Computed values

Co$_{4}$W$_{2}$Si$_{3}$Ge (No. 38)
functional: PBEsol+DMFT
maximum PM-phase persistent d-shell moment: 0.161 Bohr magnetons
largest instantaneous d-electron local moment: 1.337 Bohr magnetons
m*/m$_{band}$: 1.225

ScBi$_{3}$O$_{6}$ (No. 14), (010) surface plane, film 6.2 angstroms in thickness
functional: HSE12s
calculated smallest direct gap: 3.545 eV

LiSnAs (No. 166), germanium-for-arsenic substitution (Ge$_{\mathrm{As}}$), Ge doping level: 25%
functional: vdW-DF-cx
calculated HOMO-LUMO gap: 0.000 eV

Ca$_{3}$Ga$_{4}$Al$_{2}$ (No. 12), (010) surface plane, film 6.6 angstroms in thickness
functional: HSE06 hybrid DFT
remark: doubtful: it includes the strain energy of another functional's geometry
γ$_{surf}$: 1.00 J m⁻²

K$_{2}$PtTe$_{2}$ (No. 71)
functional: HSE06 hybrid DFT
cell length a: 3.985 Å
unit-cell edge length b: 7.959 Å
unit cell dimension c: 10.40 Å
theoretical density: 5.319 g/cm^3
mean nearest-neighbor separation: 2.998 Å
average distance from Te to its 2 nearest neighbors: 2.644 Å

CoPd (No. 187), (11$\bar{2}$0) surface plane, film 5.3 angstroms in thickness
functional: r2SCAN meta-GGA
E$_{vac}$ − E$_{F}$: 4.61 eV

NpSi$_{3}$ (No. 123), titanium-for-neptunium substitution (Ti$_{\mathrm{Np}}$), 1 of 8 replaced
functional: GAM
mean density of states in a window of roughly ±0.4 eV centred on E$_{F}$: 0.993 states/eV per atom
spin polarization near the Fermi level: 10.29 %
M$_{tot}$ per cell: 3.442 Bohr magnetons
largest on-site spin moment: 3.097 Bohr magnetons

TaMnFeSn (No. 216)
functional: r2SCAN meta-GGA
cell length a: 6.093 Å